| Compound | System | Method | Remark | Adsorption energy ΔE_ads of H2O on the bare slab, normalized per pair of surface charges added (negative if stabilizing) [eV] |
|---|---|---|---|---|
| free-standing (101) slab of polar orthorhombic (Pca21) HfO2 with 8 cation layers | polar axis c, at +1.5% biaxial strain, with 1 × (OH⁻ added on the positive face and H⁺ added on the negative face) per 37 Å² cell | PBEsol on r²SCAN+rVV10 geometries | not checked against measurements; the bare film is only metastable | -2.821 |